{"formula": "Ba2SrRuSb2O6", "sg": "P-3m1", "xc": "DFT-HSE06", "remark": "doubtful: it includes the strain energy of another functional's geometry", "ΔE_mix vs. P-3m1 Ba3RuSb2O6 and P-3m1 Sr3RuSb2O6 [meV per atom]": -6.121}